{"compound": "pristine Ru(0001)", "system": "reaction Hf(NO3)4 → HfN4O12* (with its ring open) at a full inhibitor layer of (dimethylamino)trimethylsilane (bound by SiMe3(NMe2) → SiC5H14N* + ½ H2; 1.9 per nm²), less one molecule per cell,, 1.57 nm² supercell, gas pressure 10 Pa", "method": "transition-state theory on rev-vdW-DF2//r2SCAN+rVV10", "remark": "not checked against measurements; an upper limit; other bonds change too; with estimated vibrations", "log₁₀ of the net reaction rate per surface site (s⁻¹) at 150 °C, side reactions ignored": 4.1, "log₁₀ of the net reaction rate per surface site (s⁻¹) at 250 °C, side reactions ignored": 4.0, "log₁₀ of the net reaction rate per surface site (s⁻¹) at 350 °C, side reactions ignored": 4.0}